DFT results

Compound & Space group & System & Theory & Result \\
\hline
CuBe$_2$GaTe$_4$ & I$\bar{4}$ & - & r²SCAN & crystallographic density D$_x$ 5.53 g/cc; energy above the convex hull of competing phases 14 meV/atom; cohesive energy of the solid 3.32 eV atom⁻¹ \\
HgZn3Se4 & Pmn21 & - & r²SCAN & crystallographic density D$_x$ 6.10 g/cc; energy above the convex hull of competing phases 12 meV/atom; cohesive energy of the solid 2.56 eV atom⁻¹ \\
gamma-Y2Si2O7 & P21/c & interstitial Cu & r2SCAN, against HSE06's band edges & donor ionization energy 1.60 eV; acceptor transition level relative to the valence band maximum 5.13 eV; depth of the defect's deepest level from the nearer band edge 1.66 eV \\
La$_3$SiBr$_3$ & I4$_1$32 & - & r2SCAN+rVV10 & modulus of elasticity in shear 19 GPa; Young's modulus 49 GPa \\